optB88-vdW//r²SCAN+rVV10 run on (2×2)-O/Ru(0001) with 1/4 ML of O at hcp sites, reaction [C4H9S]* + HfCl4 → Cl* + [C4H9S]HfCl3* at a full inhibitor layer of butanethiol (bound by BuSH → C4H9S* + ½ H2; 5.7 per nm²), less one molecule per cell,, cell footprint 1.76 nm² (remark: not checked against measurements; the reference layer relaxed to a lower form) finished: energy of the adsorbed products relative to the separated reactants = -0.10 eV, reaction energy between isolated reactants and isolated products = 1.97 eV
transition-state theory on r²SCAN+rVV10 run on bare TiN(100) slab, reaction [C6H6N]* + Ru(cymene)(chd) → [C6H6N]Ru(cymene)* + chd (Ru(cymene)(chd) = (1,3-cyclohexadiene)(p-cymene)ruthenium) at a full inhibitor layer of aniline (bound by aniline → C6H6N* + ½ H2; 4.5 per nm²), 1.78 nm² periodic slab, gas held at 10 Pa (remark: not checked against measurements; from a constrained structure, not a true saddle; the final products' energy is unknown; with estimated vibrations) finished: lg(r_net / s⁻¹) per site, competing pathways excluded, T = 150 °C = -71.5, lg(r_net / s⁻¹) per site, competing pathways excluded, T = 250 °C = -58.3, lg(r_net / s⁻¹) per site, competing pathways excluded, T = 350 °C = -49.3